Calculated properties

With HSE06 on r²SCAN geometries, we obtain for an O atom (bonded to 3 In and 1 Ga; to 2 In and 1 Ga without the defect; 1.52 Å from the defect) at an O vacancy (charge +2; the missing O was bonded to 3 In and 1 Ga; nearest metals Ga at 1.8 Å, In at 2.1 Å, In at 2.1 Å, In at 2.6 Å and Ga at 3.8 Å) in amorphous indium gallium oxide with an atomic In:Ga ratio of 2:1 (remark: such values missed their lab check; a learned potential made the glass; includes a lasting rearrangement of the glass) a C_Q (e²qQ/h) of ¹⁷O of -2.50 MHz.
Calculations on the point defect Pd_{Ga} in α-gallium(III) nitride (charge 0, spin 3/2, about C3v symmetry, nucleus: N with 4 Ga at 1.94 to 1.95 Å, 4.92 Å from the atom with the most spin, mean of 6 alike) with r²SCAN on HSE06 geometries (remark: in a test radical the isotropic part was over 25% off the all-electron value) yield an isotropic part of the nitrogen-14 hyperfine tensor of 1.32 MHz and an axial part b of the ¹⁴N hyperfine interaction (A∥ = a_iso + 2b) of 0.36 MHz.